crystal & symmetry & method & bare intraband plasma frequency ħω_p [eV] & minimum unscreened plasma energy over polarizations [eV] & lowest volume plasmon energy Ep [eV] & plasmonic FOM (−Re ε/Im ε) at 633 nm & solar absorptance of an opaque sample [%] & light transmittance τv of a 10 nm layer [%] \\
\hline
Ca2AgSn2 & P4/mbm & r²SCAN & 3.63 & 1.74 & 11.67 & 0.07 & 48 & 32 \\
Zn₂Cu & No. 62 & r²SCAN & 9.16 & 9.08 & 12.16 & 1.2 & 22 & 40 \\